Calculated properties

According to r2SCAN meta-GGA, a Zn atom (bonded to 5 O; 3.48 Å from the defect) at an O vacancy holding two H (charge +2; as one H on metal and a hydroxyl; the missing O was bonded to 3 In; nearest metals In at 2.0 Å, In at 2.1 Å, In at 2.3 Å, Zn at 3.4 Å and In at 3.6 Å) in amorphous In-Zn oxide (In:Zn = 5:1) (remark: such values missed their lab check; a learned potential made the glass) has a nuclear quadrupole coupling constant C_Q of ⁶⁷Zn of -17.7 MHz and an EFG asymmetry parameter η of 0.47.

At the r2SCAN meta-GGA level, the Bi<sub>Ga</sub> defect in GaAs (gallium arsenide) (net spin 0 μB at charge +2 and 1 μB at charge +1) (remark: such energies were too low in their lab check) shows a vertical luminescence energy for conduction-band electron capture, initial defect charge +2 of 0.77 eV and a vertical valence-band-to-defect transition energy, initial charge +2 of 0.19 eV.